DFT results

With WC, we obtain for cubic manganese dioxide [Fd-3m, no. 227] (without spin polarization) (remark: doubtful: it includes the strain energy of another functional's geometry) an energy referenced to the solution from a ferromagnetic initial guess of 1066 meV per Mn atom.